compound, space group, case, functional, remark, result
TaMoSe4, Cm, -, PBE+D3(BJ), -, density of states within about 0.2 eV of the Fermi level 0.531 states/eV per atom
wurtzite aluminium phosphide, -, "S at the P position (S_P), 1/18 substitution", DFT (PBE), doubtful: it includes the strain energy of another functional's geometry, substitution energy 0.55 eV
2H-WSSe, "P6₃mc, No. 186", "2D sheet, 1L", HSE06@PBE, doubtful, ionization energy 6.01 eV
Li2N2S5O, C2, -, DFT-LDA, -, density of states within about 0.4 eV of the Fermi level 0.227 states/eV per atom